{"formula": "Ru(0001), with a quarter layer of O in hcp hollows (2×2)", "case": "C atom (bonded to 2 H and O, and to Ru of the surface) of intact adsorbed HCHO, coverage 0.99 per nm²", "xc": "PBEsol ΔSCF on r2SCAN+rVV10 geometries", "remark": "not checked against measurements", "C 1s CLS (reference: C bonded to 2 H and O in HCHO gas, WF of the adsorbate-free surface added) [eV]": -5.13}
{"formula": "SiO2(101) (α-cristobalite, single SiOH: 4.9 nm⁻²)", "case": "C atom (in C4H10AlO; bonded to 3 H and C; one of 2 alike) of the adsorbed product of the step O-H* + AlMe2(OiPr) → O-AlMe(OiPr)* + CH4, at a coverage of 0.61/nm²", "xc": "r2SCAN ΔSCF on r2SCAN+rVV10 geometries", "remark": "not checked against measurements; the product may have lower forms", "C 1s BE shift from gas-phase Al(CH3)2(OiPr) (reference atom: C bonded to 3 H and C) [eV]": -0.42, "initial-state part of the C 1s shift (relative to C bonded to 3 H and C in gaseous AlMe2(OiPr)) [eV]": 0.27, "final-state (screening) part of the C 1s shift (relative to C bonded to 3 H and C in gaseous AlMe2(OiPr)) [eV]": -0.69}
{"formula": "HfO2(-111) (monoclinic, hydroxylated, 2.3 terminal OH nm⁻² + 2.3 bridging OH nm⁻²)", "case": "C atom (bonded to 2 O and C) of intact adsorbed tBuCOOH, at a coverage of 0.76/nm²", "xc": "PBEsol ΔSCF on r2SCAN+rVV10 geometries", "remark": "not checked against measurements; at best metastable, as a reacted form is lower; less sure, as electrons probably drifted into a level that the hole pulls down", "core-level C 1s binding-energy shift (relative to C bonded to 2 O and C in gaseous tBuCOOH) [eV]": -0.79}
{"formula": "bare α-Al2O3(0001)", "case": "C atom (in C4H12NSi; bonded to 3 H and Si; C-Si 1.86 Å) of the adsorbed product of the step SiMe2(NMe2)2 → SiMe2(NMe2)* + NMe2*, coverage 0.73 per nm²", "xc": "HSE06 ΔSCF on r2SCAN+rVV10 geometries", "remark": "not checked against measurements; the product may have lower forms", "C 1s binding energy shift relative to C bonded to 3 H and one Si in gas-phase SiMe2(NMe2)2 [eV]": -0.51}
{"formula": "beta-silicon nitride", "case": "(H_i + C_Si) complex, charge -3, atom: C with 1 H at 1.07 Å, 2 N at 1.51 to 1.53 Å and 1 Si at 2.00 Å, part of the defect", "xc": "r2SCAN ΔSCF", "remark": "such values missed their lab check", "C 1s BE shift referenced to the carbon-on-silicon defect with charge 0 [eV]": -6.37, "initial-state component of the C 1s XPS chemical shift, referenced to carbon substituting for silicon in the 0 charge state [eV]": -6.51, "final-state relaxation contribution to the C 1s BE shift (reference: C on the Si sublattice at charge 0) [eV]": 0.14}
{"formula": "silicon-I", "case": "(C_i + B_Si) complex, charge -1, atom: C with 1 B at 1.48 Å and 2 Si at 1.83 Å, part of the defect", "xc": "HSE06 ΔSCF on r2SCAN geometries", "remark": "such values missed their lab check; one k-point can split like atoms by about 0.3 eV", "C 1s BE shift referenced to the carbon-on-silicon defect with charge 0 [eV]": -2.96}
{"formula": "pristine molybdenum (110) substrate", "case": "C atom (in C5MoO5; bonded to O and Mo, and to 3 Mo of the surface; one of 3 alike) of the adsorbed product of the step Mo(CO)6 → Mo(CO)5* + CO*, at a coverage of 0.89/nm²", "xc": "RPBE ΔSCF on r2SCAN+rVV10 geometries", "remark": "not checked against measurements; the product may have lower forms", "C 1s core-level shift (work function of the adsorbate-free surface added) with respect to C bound to O and Mo in gaseous molybdenum hexacarbonyl [eV]": -4.00}
{"formula": "SiO2 on the {0001} faces of 4H-SiC (structural model 3)", "case": "C atom (bonded to 4 Si at 1.88 to 2.02 Å; 2.0 Å from the defect's centre; 1.2 Å into the 4H-SiC from the interface at the Si face (0001) of 4H-SiC) at a Si dangling bond (backed by three C) (charge -1; 0.4 Å into the 4H-SiC from the interface at the Si face (0001) of 4H-SiC) in a stack", "xc": "PBEsol ΔSCF on HSE06 geometries", "remark": "atoms' shifts narrowly missed their lab check; one small model of the interface", "C 1s core-level shift relative to the same atom in the defect-free structure [eV]": -0.89, "ΔE_B^initial(C 1s) vs. the same atom without the defect [eV]": -0.77, "final-state (screening) contribution to the C 1s binding energy shift relative to the same atom in the defect-free structure [eV]": -0.12}
{"formula": "Ir(111), with a quarter layer of O in fcc hollows (2×2)", "case": "C atom (bonded to 3 H and Al; one of 2 alike) of intact adsorbed AlMe2(OiPr), coverage 0.98 per nm²", "xc": "r2SCAN ΔSCF on r2SCAN+rVV10 geometries", "remark": "not checked against measurements; at best metastable, as a reacted form is lower", "ΔE_B(C 1s) relative to C bonded to 3 H and Al in AlMe2(OiPr)(g), after adding the adsorbate-free surface's work function Φ [eV]": -1.58, "initial-state part of the C 1s shift (relative to C bonded to 3 H and Al in gaseous AlMe2(OiPr), after adding the adsorbate-free surface's work function) [eV]": 0.12, "final-state (screening) part of the C 1s shift (relative to C bonded to 3 H and Al in gaseous AlMe2(OiPr), after adding the adsorbate-free surface's work function) [eV]": -1.70}
{"formula": "pristine tungsten (110) substrate", "case": "C atom (in CO; bonded to O, and to 4 W of the surface) of reacted CO2 (split into CO (on W) and O (on W)), at a coverage of 0.88/nm²", "xc": "PBEsol ΔSCF on r2SCAN+rVV10 geometries", "remark": "not checked against measurements; other products may be lower", "XPS chemical shift of C 1s vs. C bonded to 2 O in CO2(g) (adsorbate-free surface work function added) [eV]": -7.55}